Computed values

According to r2SCAN+rVV10, Pd(AsF6)Br in P1 has a hull distance of 92 meV atom⁻¹, a cohesive energy of the solid of 3.34 eV/atom and a density of 4.51 g/cm³.
According to r2SCAN, Au1 La2 Pt3 Sn4 in P-4m2 has a Fermi-level DOS including spin-orbit effects of 0.41 per eV per atom.
According to r2SCAN+rVV10, CH3O3PSn (tin(II) methylphosphonate) in P21/c has a C 2p electron count per atom (filled states) of 3.6, a C 2p-band center vs. VBM (occupied states) of -4.48 eV, a P 3p electron count per atom (filled states) of 1.2, a P 3p-band center vs. VBM (occupied states) of -5.43 eV, an O 2p electron count per atom (filled states) of 5.0 and an O 2p-band center vs. VBM (occupied states) of -3.43 eV.
According to r2SCAN, Ti8In4CN3 in P-3m1 has an average Bader charge of Ti of 1.43 e, an average Bader charge of In of -0.86 e, an average Bader charge of C of -2.12 e and an average Bader charge of N of -1.96 e.
At the r2SCAN level, Fe1 Ge1 Sr1 in P4/nmm shows an intraband plasma frequency of 0.51 eV, a Fermi-surface rms average of v_F of 2.28 ×10⁵ m/s, a ρλ of 503 ×10⁻¹⁶ Ω m², a smallest intraband plasma frequency of 0.23 eV, a largest principal plasma frequency of 0.60 eV and a product of resistivity and electron mean free path along the most favourable axis of 375 ×10⁻¹⁶ Ω m².
At the r2SCAN level, CuTiTeO6 in C2/c shows a formation energy from the elements of -1.7 eV/atom.
According to HSE06, C13H9NO4 in P-1 has a calculated lowest direct bandgap of 1.62 eV and a calculated band gap including spin-orbit coupling of 1.59 eV.
According to r2SCAN, CaZnAl2 in Cmcm has a Zn–Al nearest-neighbor distance of 2.58 Å and a Ca–Zn nearest-neighbor distance of 3.08 Å.
According to r2SCAN+rVV10 shifted to the HSE06 gap, Ag1 Bi5 Sr8 in I-4 has a calculated absorption onset relative to the band gap of 0.18 eV, a lowest photon energy with direct absorption coefficient α_dir ≥ 10 μm⁻¹ of 1.32 eV, a direct-transition absorption coefficient α(589 nm) of 38 per μm and an ideal solar conversion efficiency of a 0.5 micron thick PV cell without phonon-assisted absorption of 27.2 %.
According to r2SCAN, Cr1 Ni1 Pd2 in P4/mmm has a reflectance at 450 nm of 55 %, a reflectance at 550 nm of 57 %, a reflectance at 633 nm of 60 % and a reflectance at 650 nm of 61 %.
At the r2SCAN level, As2 Fe1 La1 Ni1 in I-4m2 shows a La 5d electron count per atom (filled states) of 2.2, a La 4f electron count per atom (filled states) of 0.2, a band center ε_4f − E_F of occupied La states of -1.81 eV, a Fe 3d electron count per atom (filled states) of 6.7, a band center ε_3d − E_F of occupied Fe states of -2.82 eV and a Ni 3d electron count per atom (filled states) of 8.9.
According to r2SCAN, In1 Pd6 Zn3 in P21/m has a Pd 4d electron count per atom (filled states) of 9.5, a band center ε_4d − E_F of occupied Pd states of -2.95 eV, a Zn 3d electron count per atom (filled states) of 10, a band center ε_3d − E_F of occupied Zn states of -7.29 eV, an In 5s electron count per atom (filled states) of 1.1 and a band center ε_5s − E_F of occupied In states of -6.24 eV.
At the r2SCAN level, Na5Sn2 in R-3m (remark: metallic, and in good metals electrons carry most of the heat) shows a κ_e (Wiedemann–Franz, 300 K) of 23 W m⁻¹ K⁻¹, a bulk-to-shear modulus ratio of 1.79, a speed of longitudinal sound waves of 3.42 km s⁻¹, a transverse wave speed c_T of 1.94 km s⁻¹, an average acoustic velocity of 2.15 km s⁻¹, a characteristic Debye temperature Θ of 214 K and a minimum lattice thermal conductivity of 0.45 W m⁻¹ K⁻¹.
At the r2SCAN level, Au1 La8 Sn2 in C2/m shows a La 5d electron count per atom (filled states) of 2.2, a band center ε_5d − E_F of occupied La states of -1.28 eV, a La 4f electron count per atom (filled states) of 0.1, a band center ε_4f − E_F of occupied La states of -1.03 eV, an Au 5d electron count per atom (filled states) of 9.5 and a band center ε_5d − E_F of occupied Au states of -5.16 eV.
According to r2SCAN, Fe2 Ni1 Pd6 in Fmmm has a mean Fe Bader volume of 10.2 Å³, a mean Ni Bader volume of 11.0 Å³ and a mean Pd Bader volume of 15.7 Å³.
According to HSE06, La12 Ni6 O25 in C222 has a largest magnitude of the magnetisation integrated over one Ni-centred atomic sphere of 1.55 Bohr magnetons.
According to r2SCAN, Ca3 Fe3 N5 in P-1 has an elastic modulus c45 of 2.1 GPa, an elastic modulus c46 of -16.7 GPa and an elastic modulus c56 of -4.2 GPa.
According to r2SCAN+rVV10, Bi1 Ge1 Y1 in Cmcm has a CIELAB lightness L* of 78, a CIELAB red-green coordinate a* of 3, a b* (CIELAB color) of 1 and a C* of 3.
According to r2SCAN with spin–orbit coupling, Ca1 O6 Po1 Ra2 in Fm-3m has a SOC-induced valence-band spin splitting of 0.00 meV, a coefficient α of the SOC-induced valence-band spin splitting of 0.00 eV Å, a spin-splitting energy ΔE (CB) of 0.00 meV and a spin-splitting parameter α of the conduction band of 0.00 eV Å.
At the r2SCAN+rVV10 shifted to the HSE06 gap level, Cs2 Re2 S5 in R-3c shows a refractive index perpendicular to the c axis at 589 nm of 2.74 and a RI at 589 nm (along c) of 2.66.
At the r2SCAN level, Ca5 F12 Li2 in C2/m shows a formation energy from the elements of -4.0 eV/atom.
According to r2SCAN, Al11 Mn1 Sr1 in C2/m has a Mn 3d electron count per atom (filled states) of 5.9, a band center ε_3d − E_F of occupied Mn states of -2.52 eV, an Al 3p electron count per atom (filled states) of 2.2 and a band center ε_3p − E_F of occupied Al states of -4.05 eV.
According to r2SCAN+rVV10, Ac2 Pu1 S6 Tl3 in C2/m has a magnitude of the Pu spin magnetic moment with spin-orbit coupling of 4.55 Bohr magnetons.
According to r2SCAN, Ga1 Pt1 V1 in P21/m has an electronic density of states at the Fermi level N(E_F) of 0.44 per eV per atom.